4H-silicon carbide, complex formed by an Al substitutional on Si and a B substitutional on Si, 4H polytype, charge -1, Cs symmetry, local vibrational mode: the 3rd highest of 3, mostly of atoms other than the defect's B, in a phonon gap by r²SCAN (remark: its lab check passed, but had no case like this) → change in harmonic vibrational frequency when carbon-13 replaces one carbon-12 atom 1.60 Å from the defect's boron -13.9 1/cm
diamond cubic Si [Fd-3m], Au on Si's site next to N on Si's site, charge +1, Cs symmetry, local vibrational mode: the highest of 2 by r²SCAN → change in harmonic vibrational frequency on ¹⁵N labelling of the ¹⁴N atom of the defect -16.8 1/cm
ordered Hf0.5Zr0.5O2 [Pc], complex formed by a C substitutional on O and H in an interstitial position, polar orthorhombic phase, Hf and Zr in alternate (001) planes, charge -3, at a 4-fold site of O, C1 symmetry, local vibrational mode: the 4th highest of 4 by r²SCAN (remark: its lab check passed, but had no case like this; the structure may be metastable in r2SCAN; may lie within the host's longitudinal optical band) → harmonic isotope shift ν(¹³C) − ν(¹²C) for substitution of the defect C atom -23.3 1/cm
α-quartz SiO2 [P3221], B on Si's site next to a vacancy of O, charge 0, C1 symmetry, local vibrational mode: the 3rd highest of 4, in a phonon gap by r²SCAN (remark: its lab check passed, but had no case like this) → ¹¹B→¹⁰B isotope shift of the harmonic frequency for the defect's B atom 7.2 1/cm
bixbyite In2O3 [Ia-3], Al on In's site next to interstitial H, charge +1, C1 symmetry, local vibrational mode: the highest of 4, mainly a stretch of O-H by r²SCAN (remark: rough, as the stretch pulls hard on its neighbours) → harmonic frequency shift on replacing the defect's hydrogen with deuterium -932.1 1/cm, harmonic isotopic frequency ratio ω_H/ωD (D substituted for the H atom of the defect) 1.374, ¹⁶O → ¹⁸O isotope shift of the harmonic frequency for an O atom 0.98 Å from the defect H atom -11.0 1/cm
alpha-gallium nitride, complex formed by a P substitutional on N and H in an interstitial position, charge +1, Cs symmetry, local vibrational mode: the 2nd highest of 6 found about its light atoms, a bend or wag of H across its bond to N by r²SCAN (remark: the structure may be metastable in r2SCAN) → harmonic frequency shift on replacing the defect's hydrogen with deuterium -293.0 1/cm, harmonic isotopic frequency ratio ω_H/ωD (D substituted for the H atom of the defect) 1.362, harmonic wavenumber shift Δν for ¹⁵N-for-¹⁴N substitution at one nitrogen atom 1.02 Å from the defect's hydrogen -1.8 1/cm
m-hafnium oxide, complex formed by a C substitutional on O and a Lu substitutional on Hf, charge +3, at a 3-fold site of O, C1 symmetry, local vibrational mode: the 3rd highest of 3, mostly of atoms other than the defect's C by r²SCAN (remark: its lab check passed, but had no case like this; the structure may be metastable in r2SCAN; may lie within the host's longitudinal optical band) → harmonic isotope shift ν(¹³C) − ν(¹²C) for substitution of the defect C atom -3.4 1/cm
zinc-blende Si0.5Ge0.5, complex formed by H in an interstitial position and O in an interstitial position, an ordered alloy, charge -1, Cs symmetry, local vibrational mode: the highest of 8, mainly a stretch of Si-H by r²SCAN (remark: rough, as the stretch pulls hard on its neighbours) → harmonic frequency shift on replacing the defect's hydrogen with deuterium -430.4 1/cm, harmonic isotopic frequency ratio ω_H/ωD (D substituted for the H atom of the defect) 1.398
α-alumina, complex formed by a Mg substitutional on Al and H in an interstitial position, charge +2, C1 symmetry, local vibrational mode: the 2nd highest of 3, a bend or wag of H across its bond to O by r²SCAN → harmonic frequency shift on replacing the defect's hydrogen with deuterium -337.0 1/cm, harmonic isotopic frequency ratio ω_H/ωD (D substituted for the H atom of the defect) 1.364, ¹⁶O → ¹⁸O isotope shift of the harmonic frequency for an O atom 1.00 Å from the defect H atom -2.1 1/cm
beta-gallium oxide [C2/m], complex formed by a Ca substitutional on Ga and H in an interstitial position, charge 0, at a 6-fold site of Ga, C1 symmetry, local vibrational mode: the highest of 3, mainly a stretch of O-H by r²SCAN (remark: rough, as the stretch pulls hard on its neighbours) → harmonic frequency shift on replacing the defect's hydrogen with deuterium -790.4 1/cm, harmonic isotopic frequency ratio ω_H/ωD (D substituted for the H atom of the defect) 1.369, ¹⁶O → ¹⁸O isotope shift of the harmonic frequency for an O atom 1.00 Å from the defect H atom -10.5 1/cm
InGaZnO4 [P2/m], Li on Zn's site next to N on O's site, Ga and Zn ordered in rows, charge +3, C1 symmetry, local vibrational mode: the highest of 3 found about its light atoms by r²SCAN (remark: its lab check passed, but had no case like this; further local modes may be missing) → change in harmonic vibrational frequency on ¹⁵N labelling of the ¹⁴N atom of the defect -21.3 1/cm, ¹⁶O → ¹⁸O isotope shift of the harmonic frequency for an O atom 1.33 Å from the defect N atom -21.3 1/cm
monoclinic ZrO2 [P21/c], Cl on O's site next to interstitial H, charge 0, at a 3-fold site of O, C1 symmetry, local vibrational mode: the highest of 3 by r²SCAN → harmonic frequency shift on replacing the defect's hydrogen with deuterium -434.2 1/cm, harmonic isotopic frequency ratio ω_H/ωD (D substituted for the H atom of the defect) 1.398